Calculated properties

| Formula | Space group | Theory | Remark | ΔH_mix relative to MgPbSSe (C2/m) and MgPbTeSe (C2/m) [meV atom⁻¹] |
|---|---|---|---|---|
| Mg4Pb4Te3SSe4 | P1 | LDA | doubtful: it includes the strain energy of another functional's geometry | 9.521 |